First-principles data

Ba2MnZn2Sb2O2 (space group I4/mmm) by r²SCAN -> magnetic moment 0.5 Bohr magnetons per atom
In2Ga2AsSb3 (space group Pm) by r²SCAN -> atomic volume 30 Å3/atom
Y3AuZn2 (space group P4/mmm) by HSE -> formation enthalpy -0.6 eV/atom
Hf3TiCN3 (space group P4/mmm) by DFT-LDA -> DOS near E_F (about ±0.2 eV) 0.301 states/eV per atom